Computed values

At the PBEsol level, triclinic AgCuGeS3 in #1 shows a mixing energy relative to Cu2GeS3 and Ag2GeS3 in the Imm2 structure of -0.640 meV atom⁻¹.
According to optB86b-vdW, an orthorhombic AgInSe2(010) slab in #33 (film thickness 8.5 Å) (remark: doubtful: it includes the strain energy of another functional's geometry) has a surface energy per unit area of 0.40 J/m2.
According to HSE06, a Zn atom occupying a Cu lattice site (ZnCu) (7-fold site) in hexagonal Al2Cu4HfSr in #187 (1 in every 16 substituted) has a substitutional energy of -0.05 eV.
At the PBEsol level, orthorhombic In2ScZn in #63 (remark: without LO-TO splitting) shows a top zone-centre optical mode of 232 cm-1.
At the HSE06 level, a Fe atom occupying a Ga lattice site (FeGa) in chalcopyrite CuGaSe2 (1 in every 8 substituted) (remark: doubtful: it includes the strain energy of another functional's geometry) shows a substitutional energy of 0.89 eV.
According to PBEsol, a (101) film of Sc2ZrGa2 (about 12 Å thick (on the ordered crystal's own axes), with Sn for the outermost Ga) has a work function φ of 3.54 eV.
According to r²SCAN, orthorhombic Cu2F4O4PbSr3 in #38 has a formation energy of -2.57 eV per atom.
At the HSE06 level, a monoclinic MgO5TiZr(001) slab in #12 (film thickness 10.2 Å) shows an ionization potential of 6.72 eV.